DFT results

LaNdTe3 (space group Pnma) was studied in r2SCAN+rVV10 (remark: 4f moments left out), where its net spin moment equals 0.00 μB/atom.
Within r2SCAN, ScCu4In (space group F-43m) is found to have a net spin moment of 0.00 μB/atom.